{"compound": "F at the Σ5 (310)[001] symmetric tilt grain boundary in fcc Al", "system": "0.99 solute atoms per nm²", "method": "r²SCAN", "remark": "this method missed its lab check", "segregation energy from its most stable site in bulk Al (negative if bound) (most stable site) [eV]": -0.71}